Simulation summary

crystal	space group	case	theory	remark	result
Be2Si2As3P	C2	(30-1) surface	r²SCAN	-	r²SCAN adsorption energy E_ads of molecularly adsorbed H2 -0.07 eV
In1 O19 Ta7	P-6c2, No. 188	-	HSE	-	calculated energy band gap 3.65 eV
Ca1 In1 La1	P63/mmc, No. 194	(10-13) surface	r²SCAN	-	surface energy σ 0.91 J m⁻²
Ag12 In11 Ru1 Se36 Zn12	Cm, No. 8	-	r²SCAN+rVV10	-	E_f -0.55 eV per atom
As4 Li5	C2/m, No. 12	point defect B_i	r²SCAN	with the framework broken	binding energy of a single interstitial B atom -1.47 eV
As1 Co2 O5	I41/amd, No. 141	-	r²SCAN	-	E_f -1.24 eV per atom
Ag1 O8 Ta3	Ibam, No. 72	-	r²SCAN	-	crystallographic density D_x 9.70 g/cm3; energy relative to competing phases 9 meV atom⁻¹; cohesive energy (E_coh) 6.82 eV per atom
Ca1 La2 S4	I-42d, No. 122	-	r²SCAN	-	E_f -2.49 eV per atom
Al1 Be4 Cr1	P-3m1, No. 164	-	r²SCAN	-	mean atomic volume 9.8 Å³/atom
As1 Fe1 Te1	P21/c, No. 14	-	r²SCAN	-	E_f -0.12 eV per atom
Ga3 N5 Sr3	P-1, No. 2	-	r²SCAN	-	self-trapped hole (STH) level above E_v 0.48 eV; hole self-trapping energy 0.083 eV
Mg2HgSe3	Cc	-	the study of doping limits (r²SCAN+rVV10, against HSE06's band edges)	-	CBM energy minus n-type Fermi-level pinning energy -0.06 eV; E_pin(p-type) − E_VBM 0.32 eV; minimum of the electron and hole doping limits -0.06 eV
Bi4 O9 Zn1	P2/c, No. 13	-	r²SCAN	-	magnetic moment 0.00 μB per atom
As3 Cd2 K1 Mg2	R-3m, No. 166	(10-11) surface	r²SCAN	-	surface energy σ 0.51 J m⁻²
Hf1 O6 Ti2	C2/m, No. 12	(001) surface	r²SCAN	-	surface energy σ 1.01 J m⁻²
Fe8 Ir1	I4/mmm, No. 139	-	r²SCAN	-	mean atomic volume 12.1 Å³/atom